PBEsol on HSE06 geometries gives an Y–Zn defect pair (Y<sub>Al</sub>–Zn<sub>Al</sub>) in sapphire (alumina) (charge +2, spin 3/2, about C1 symmetry, nucleus: O with 4 Al at 1.88 to 2.04 Å, 2.45 Å from the atom with the most spin) (remark: the ground state is unsure) an a<sub>iso</sub>(¹⁷O) of -4.43 MHz, a ¹⁷O anisotropic hfi parameter (A∥ − a)/2 of -8.82 MHz, an oxygen-17 quadrupole coupling constant (QCC) of -1.22 MHz and a spin density integrated over the atom's Voronoi cell of 0.165 electrons.
PBEsol on HSE06 geometries gives a W–H defect pair (W<sub>Hf</sub>–H<sub>i</sub>) in monoclinic hafnium oxide (charge -1, spin 1, about C1 symmetry, nucleus: O with 1 W at 2.01 Å and 2 Hf at 2.01 to 2.08 Å, 2.01 Å from the atom with the most spin) an a<sub>iso</sub>(¹⁷O) of -0.24 MHz, a ¹⁷O anisotropic hfi parameter (A∥ − a)/2 of 2.65 MHz, an oxygen-17 quadrupole coupling constant (QCC) of -1.85 MHz and a spin density integrated over the atom's Voronoi cell of 0.099 electrons.
HSE06 predicts that a W substitutional on Zr in monoclinic zirconia (P2<sub>1</sub>/c) (charge +1, spin 1/2, about C1 symmetry, nucleus: O with 1 W at 2.02 Å and 2 Zr at 2.10 Å, 2.02 Å from the atom with the most spin) has an a<sub>iso</sub>(¹⁷O) of 1.37 MHz, a ¹⁷O anisotropic hfi parameter (A∥ − a)/2 of -3.44 MHz, an oxygen-17 quadrupole coupling constant (QCC) of -2.54 MHz, a η<sub>EFG</sub> of 0.64, a spin density integrated over the atom's Voronoi cell of 0.022 electrons and a p contribution to the site's PAW-sphere spin magnetisation of 0.002 electrons.
DD-PBE0 on HSE06 geometries gives La on Hf's site in HfSiO4 (I41/amd) (charge 0, spin 1/2, about C1 symmetry, nucleus: O with 1 Si at 1.66 Å and 2 Hf at 2.18 to 2.29 Å, 2.25 Å from the atom with the most spin) (remark: the defect's images may have set the spin's place) an a<sub>iso</sub>(¹⁷O) of -54.6 MHz, a ¹⁷O anisotropic hfi parameter (A∥ − a)/2 of -55.7 MHz, an oxygen-17 quadrupole coupling constant (QCC) of 4.07 MHz and a spin density integrated over the atom's Voronoi cell of 0.331 electrons.
PBEsol on HSE06 geometries gives a La–Ta defect pair (La<sub>Zr</sub>–Ta<sub>Hf</sub>) in HZO (Pc) (polar orthorhombic phase, Hf and Zr in alternate (001) planes, charge +1, spin 1/2, about C1 symmetry, nucleus: O with 1 O at 2.07 Å, 1 Hf at 2.08 Å, 1 Zr at 2.12 Å and 1 La at 2.32 Å, with the most spin) (remark: a lower, rearranged state exists) an a<sub>iso</sub>(¹⁷O) of -38.8 MHz, a ¹⁷O anisotropic hfi parameter (A∥ − a)/2 of -69.7 MHz, an oxygen-17 quadrupole coupling constant (QCC) of -6.79 MHz and a spin density integrated over the atom's Voronoi cell of 0.437 electrons.
PBEsol on HSE06 geometries predicts that a Fe–Ge defect pair (Fe<sub>Ga</sub>–Ge<sub>Ga</sub>) in beta-gallium oxide (charge 0, spin 2, on the Ga site with 4 O at a mean 1.84 Å and the Ga site with 6 O at a mean 2.00 Å, about C1 symmetry, nucleus: O with 2 Ga at 1.79 to 1.90 Å and 1 Fe at 2.06 Å, 2.06 Å from the atom with the most spin) has an a<sub>iso</sub>(¹⁷O) of -12.1 MHz, a ¹⁷O anisotropic hfi parameter (A∥ − a)/2 of -2.06 MHz, an oxygen-17 quadrupole coupling constant (QCC) of -4.21 MHz and a spin density integrated over the atom's Voronoi cell of 0.078 electrons.